Simulation summary

Ta₂WS₄Se₂ [#156] | HSE06+D3(BJ) | density of states within about 0.2 eV of the Fermi level: 0.457 states/eV per atom
Fe₂Rh₅Pt [#139] | TPSS | density of states within about 0.2 eV of the Fermi level: 0.860 states/eV per atom | spin polarisation near the Fermi level: 13.10 % | largest spin moment on one atom: 3.106 μB
TaTi₃P₄ [#5], at 16 GPa | DFT-r2SCAN | density of states within about 0.2 eV of the Fermi level: 0.805 states/eV per atom
LaYNi₂Ge₄ [#38] | DFT-r2SCAN | density of states within about 0.2 eV of the Fermi level: 0.417 states/eV per atom
SrLi₂Pt [#63] | DFT (LDA) | density of states within about 0.2 eV of the Fermi level: 0.304 states/eV per atom
CsFe₂P₂ [#139], on the lattice of CsFe2As2 | DFT-r2SCAN | density of states within about 0.2 eV of the Fermi level: 0.662 states/eV per atom | spin polarisation near the Fermi level: -71.30 %
YScSb [#139] | N12 | density of states within about 0.2 eV of the Fermi level: 1.312 states/eV per atom | shear modulus (Hill average): 48.17 GPa | Young's modulus (Hill average): 119.3 GPa | elastic constant C11: 112.2 GPa | elastic constant C12: 58.12 GPa | elastic constant C13: 45.77 GPa
Fe₅Hg [#65] | DFT (LDA) | density of states within about 0.2 eV of the Fermi level: 0.691 states/eV per atom | spin polarisation near the Fermi level: -47.85 % | largest spin moment on one atom: 2.586 μB